Q: What does transition-state theory on rev-vdW-DF2//r2SCAN+rVV10 give for the reaction TiCl4 → TiCl3* + Cl* at a full inhibitor layer of butanethiol (bound by BuSH → C4H9S* + ½ H2; 5.7 per nm²), less one molecule per cell, on bare Ru(0001) surface (1.57 nm² cell, gas at 10 Pa) (remark: not checked against measurements; each molecule is taken to wait as the bound ion; from a constrained structure, not a true saddle; the adsorbed precursor is ionized, so this holds only at about one per cell; the inhibitors move aside, over an unknown barrier; the product can fall back, so it assumes a further step that takes 1 s; the top may be a constrained point on the way into the layer; with estimated vibrations)?
A: The log10 of the net rate per site in s⁻¹, ignoring competing reactions (150 °C) is -5.3, the log10 of the net rate per site in s⁻¹, ignoring competing reactions (250 °C) is -6.7 and the log10 of the net rate per site in s⁻¹, ignoring competing reactions (350 °C) is -7.6.

Task: estimate the r²SCAN result for an In atom (neighbours O at 2.02, 2.06, 2.15, 2.15 and 2.34 Å; nearest metal Ga at 3.11 Å; 4.47 Å from the defect) at an O vacancy (charge +1; the missing O was bonded to 1 Ga and 3 Zn; nearest metals Ga at 1.8 Å, Zn at 2.5 Å, Zn at 2.5 Å, Zn at 2.7 Å and Zn at 3.7 Å) in amorphous InGaZnO4 of low density (5.24 g/cm³) (remark: a learned potential made the glass; this form is never the stable one in HSE06).
Answer: net s spin on the atom (in its PAW sphere) 0.002 electrons, net p spin on the atom (in its PAW sphere) 0.002 electrons and net d spin on the atom (in its PAW sphere) 0.001 electrons

Task: estimate the scalar-relativistic Hartree-Fock result for a free pair of neutral neon and rhodium atoms (lowest electronic state found, relative to the separate atoms) (remark: not checked against measurements).
Answer: interaction energy (0.2 Å apart) 8441.7 eV, interaction energy (0.25 Å apart) 5208.2 eV, interaction energy (0.3 Å apart) 3391.8 eV, interaction energy (0.35 Å apart) 2327.5 eV, interaction energy (0.4 Å apart) 1667.5 eV and interaction energy (0.45 Å apart) 1221.7 eV

Q: What does r2SCAN on r2SCAN+rVV10 geometries give for one NH3 molecule in hybrid organosilica glass (SiCOH) with CH2 substituted for one in four bridging oxygens (simulation cell Si32C16O48H32) (at one cell's lowest site, centred 2.43 Å from the nearest atom of the undisturbed glass, closest contact H to O 2.31 Å) (remark: not checked against measurements; the glass is a bond-switching model)?
A: The solution energy (from the free gas, negative if bound) is -0.29 eV.

Q: What does r²SCAN give for near-interfacial V_O defect with one H atom added, a-Al2O3 on a-InGa3Zn2O8 (1.1 Å into the amorphous InGa3Zn2O8 from interface 1) (remark: one site in one model; a lower structure may be missing; the passivant doesn't stay bonded at the defect; includes a wider rearrangement of the stack; an unsure charge correction; not checked against measurements)?
A: The binding energy (positive if bound) relative to interstitial H 5.5 Å into the amorphous InGa3Zn2O8 (Fermi level at the VBM of amorphous InGa3Zn2O8) is 0.12 eV, the binding energy (positive if bound) relative to interstitial H 5.5 Å into the amorphous InGa3Zn2O8 (Fermi level at mid-gap of amorphous InGa3Zn2O8) is 0.12 eV and the binding energy (positive if bound) relative to interstitial H 5.5 Å into the amorphous InGa3Zn2O8 (Fermi level at the CBM of amorphous InGa3Zn2O8) is 0.12 eV.

Q: What does rev-vdW-DF2//r2SCAN+rVV10 give for TaCl5 adsorbed on fluorinated α-Al2O3(0001), with 15.3 bridging F per nm² (coverage 0.73 per nm², intact) (remark: not checked against measurements)?
A: The adsorption energy (negative if bound) is -0.30 eV.

Task: estimate the LDA result for w-GaN:Lu with Lu at 16.7% of cation sites ((0001) film at +1% biaxial strain, one quasi-random Ga40Lu8N48 cell) (remark: not checked against measurements).
Answer: lattice constant a 3.270 Å and lattice constant c 5.149 Å

Task: estimate the r2SCAN-D4//ωB97X-D3(BJ) result for the gas-phase ion-pair formation e⁻ + Zr(vinyl)(OMe)3 → Zr(vinyl)(OMe)2⁺ + OCH3⁻ + e⁻ (remark: not checked against measurements).
Answer: thermochemical threshold energy at 0 K 9.02 eV

Q: What does RPBE-D3//r2SCAN+rVV10 give for BH3 on hydroxylated monoclinic HfO2(-111) with 2.3 terminal and 2.3 bridging OH per nm² (coverage 0.76 per nm², intact) (remark: not checked against measurements; counts from the monomer, though the vapour can be largely dimers)?
A: The adsorption energy (negative if bound) is -1.72 eV.

Q: What does r²SCAN give for N on B's site next to interstitial H in h-BN [P63/mmc] (at the measured lattice, charge +1, C3v symmetry, local vibrational mode: the only one, mainly a stretch of N-H)?
A: The harmonic wavenumber is 2906 cm-1, the harmonic wavenumber (D in place of the defect's H) is 2147 cm-1 and the harmonic wavenumber (¹⁵N in place of ¹⁴N at the defect's N) is 2898 cm-1.

Task: estimate the r2SCAN-D4//ωB97X-D3(BJ) result for the gas-phase dissociative ionization e⁻ + GaH(NEtMe) → GaH + NEtMe⁺ (rearranged) + 2 e⁻ (remark: not checked against measurements).
Answer: thermochemical threshold energy at 0 K 7.05 eV

Q: What does RPBE ΔSCF on r2SCAN+rVV10 geometries give for an O atom (bonded to H and C) of intact adsorbed acetic acid on pristine NiAl (110) facet (coverage 1.08 per nm²) (remark: not checked against measurements; at best metastable, as a reacted form is lower)?
A: The core-level O 1s binding-energy shift (relative to O bonded to H and C in gaseous AcOH, after adding the adsorbate-free surface's work function) is -1.84 eV.